DFT results

cubic In1 Mg1 Rh1 Zr1 [F-43m, cubic] / rSCAN / density of states within about 0.2 eV of the Fermi level: 0.507 states/eV per atom / mean Fermi velocity: 3.816 10⁵ m/s